Computed values

1. tetragonal RhCo4Ir3 [P4mm]: DFT-r2SCAN N(E) within ~0.2 eV of E_F 1.048 states/eV per atom, spin polarization near the Fermi level -35.57 %, largest atomic spin magnetic moment 2.035 μ_B
2. tetragonal Ga5N2P2Sb [I-4m2]: DFT (LDA) (remark: doubtful) N(E) within ~0.2 eV of E_F 0.110 states/eV per atom
3. tetragonal AlCu2Au [P4/mmm], constrained to the PdCu2Al lattice: DFT-PBEsol N(E) within ~0.2 eV of E_F 0.288 states/eV per atom, mean carrier speed at the Fermi energy 10.48 10⁵ m/s, G_H 56.81 GPa, VRH Young's modulus 156.0 GPa, single-crystal elastic constant C11 249.3 GPa, single-crystal elastic constant C12 218.1 GPa
4. Sc3Ni4Zn2 [C2/m]: AM05 N(E) within ~0.2 eV of E_F 0.579 states/eV per atom
5. orthorhombic CoPt2W [Cmcm]: MS1 N(E) within ~0.2 eV of E_F 0.791 states/eV per atom, spin polarization near the Fermi level 8.34 %, largest atomic spin magnetic moment 1.459 μ_B
6. monoclinic SnY4PTe2 [P2/m]: DFT-HSE06 N(E) within ~0.2 eV of E_F 0.272 states/eV per atom
7. monoclinic Cu5Co [P2/m], constrained to the AlCu5 lattice: DFT-r2SCAN N(E) within ~0.2 eV of E_F 0.386 states/eV per atom, spin polarization near the Fermi level -27.26 %, G_H 47.07 GPa, VRH Young's modulus 126.2 GPa, largest atomic spin magnetic moment 1.885 μ_B, Poisson's ratio (Hill) 0.341
8. monoclinic La4SbP2Te [P2/m]: optB88-vdW N(E) within ~0.2 eV of E_F 0.352 states/eV per atom
9. monoclinic ordered Hf0.25Zr0.75N [C2/m], ε = +1.5% along [100], all other strain components zero: DFT-PBEsol N(E) within ~0.2 eV of E_F 0.317 states/eV per atom, strain energy 3.493 meV atom⁻¹, tension-positive uniaxial stress 6.569 GPa
10. rhombohedral GaCuPdBa [R3m]: TPSS N(E) within ~0.2 eV of E_F 0.649 states/eV per atom
11. tetragonal Ru3Ti2Y [P4/mmm]: DFT-r2SCAN N(E) within ~0.2 eV of E_F 0.346 states/eV per atom
12. orthorhombic MoW5Nb [Fmm2]: DFT-HSE06 N(E) within ~0.2 eV of E_F 0.323 states/eV per atom
13. tetragonal AlCu3Ag4 [I4/mmm]: DFT-HSE06 N(E) within ~0.2 eV of E_F 0.201 states/eV per atom
14. trigonal Sn4CuCoNi2 [P-3m1]: AM05 N(E) within ~0.2 eV of E_F 0.615 states/eV per atom
15. rhombohedral NbS2 [R-3m], +1.5% axial strain in the [1-100] direction: r2SCAN+D3(BJ) N(E) within ~0.2 eV of E_F 0.621 states/eV per atom, mean carrier speed at the Fermi energy 4.375 10⁵ m/s, strain energy 1.966 meV atom⁻¹, tension-positive uniaxial stress 2.086 GPa
16. tetragonal Al4Pd5Y [P4/mmm]: DFT-HSE06 (remark: doubtful) N(E) within ~0.2 eV of E_F 0.311 states/eV per atom